Computed values

At the r2SCAN level, orthorhombic PdPtCuGa (Pmmm, orthorhombic) shows a spectral extent of optical hyperbolicity of 0.00 eV.
At the r2SCAN level, tetragonal Fe5Pt (P4/mmm, tetragonal) shows a spectral extent of optical hyperbolicity of 0.00 eV.
According to r2SCAN, tetragonal YbFe4Ge2 (P42/mnm, tetragonal) has a spectral extent of optical hyperbolicity of 0.00 eV.
At the r2SCAN level, tetragonal Pt2RhSn (P4/mmm, tetragonal) shows a spectral extent of optical hyperbolicity of 0.00 eV.